DFT results

- SrCo4In2Ge4 (I-42m): r²SCAN shear modulus 79.1 GPa, Young's modulus 194 GPa, Poisson ratio 0.23, density 7.67 g/cm³, hydrostatic bulk modulus 120 GPa, universal anisotropy index 0.15
- Ba$_{2}$F$_{2}$Fe$_{2}$OSe$_{2}$ (I4/mmm): r²SCAN shear modulus 36.2 GPa, Young's modulus 92.4 GPa, Poisson ratio 0.28, density 5.78 g/cm³, hydrostatic bulk modulus 66.7 GPa, universal anisotropy index 0.42
- LiZnAsO$_{4}$·H$_{2}$O (Pna2$_{1}$): r²SCAN shear modulus 20.9 GPa, Young's modulus 52.6 GPa, Poisson ratio 0.26, density 3.29 g/cm³, hydrostatic bulk modulus 35.4 GPa, universal anisotropy index 0.38
- CLa (C2/m): r2SCAN+rVV10 shear modulus 9.3 GPa, Young's modulus 25.7 GPa, Poisson ratio 0.38, density 5.06 g/cm³, hydrostatic bulk modulus 32.5 GPa, universal anisotropy index 18
- Ba$_{3}$Cu$_{4}$Sb$_{4}$ (C2/m): r2SCAN+rVV10 shear modulus 32.0 GPa, Young's modulus 80.3 GPa, Poisson ratio 0.26, density 6.62 g/cm³, hydrostatic bulk modulus 53.9 GPa, universal anisotropy index 0.12
- full-Heusler GeRu$_{2}$Ti: r²SCAN shear modulus 133 GPa, Young's modulus 339 GPa, Poisson ratio 0.27, density 9.73 g/cm³, hydrostatic bulk modulus 250 GPa, universal anisotropy index 0.03
- TaNb14Pd (Cmmm): r²SCAN shear modulus 40.5 GPa, Young's modulus 113 GPa, Poisson ratio 0.40, density 9.28 g/cm³, hydrostatic bulk modulus 180 GPa, universal anisotropy index 0.74
- PtZr$_{2}$ (I4/mcm): r²SCAN shear modulus 26.5 GPa, Young's modulus 75.1 GPa, Poisson ratio 0.42, density 10.3 g/cm³, hydrostatic bulk modulus 148 GPa, universal anisotropy index 3.6
- Ag2MnInSe4 (I-4): r2SCAN+rVV10 shear modulus 8.0 GPa, Young's modulus 22.8 GPa, Poisson ratio 0.43, density 5.59 g/cm³, hydrostatic bulk modulus 54.9 GPa, universal anisotropy index 1.7
- MoNi$_{6}$Pt (Fmmm): r²SCAN shear modulus 91.5 GPa, Young's modulus 244 GPa, Poisson ratio 0.33, density 11.4 g/cm³, hydrostatic bulk modulus 245 GPa, universal anisotropy index 1.3
- B$_{2}$MnO$_{4}$ (C2/c): r2SCAN+U shear modulus 59.7 GPa, Young's modulus 159 GPa, Poisson ratio 0.33, density 3.95 g/cm³, hydrostatic bulk modulus 144 GPa, universal anisotropy index 5.4
- MgNb$_{4}$O$_{12}$V (P1): r2SCAN+U shear modulus 52.0 GPa, Young's modulus 136 GPa, Poisson ratio 0.30, density 4.80 g/cm³, hydrostatic bulk modulus 115 GPa, universal anisotropy index 0.59
- MnSb4Se7 (C2/m): r2SCAN+rVV10 shear modulus 19.5 GPa, Young's modulus 48.8 GPa, Poisson ratio 0.25, density 5.71 g/cm³, hydrostatic bulk modulus 30.7 GPa, universal anisotropy index 1.5
- O$_{5}$Rb$_{5}$Sb (C2): r²SCAN shear modulus 12.1 GPa, Young's modulus 32.0 GPa, Poisson ratio 0.32, density 4.42 g/cm³, hydrostatic bulk modulus 28.5 GPa, universal anisotropy index 1.6
- ordered CaRh$_{2}$Sn$_{1.5}$Ge$_{0.5}$ (P$\bar{4}$m2): r²SCAN shear modulus 24.0 GPa, Young's modulus 67.1 GPa, Poisson ratio 0.40, density 7.44 g/cm³, hydrostatic bulk modulus 109 GPa, universal anisotropy index 0.28
- Hf$_{8}$NiTe$_{6}$ (Pmmn): r²SCAN shear modulus 40.0 GPa, Young's modulus 99.7 GPa, Poisson ratio 0.25, density 10 g/cm³, hydrostatic bulk modulus 65.2 GPa, universal anisotropy index 0.21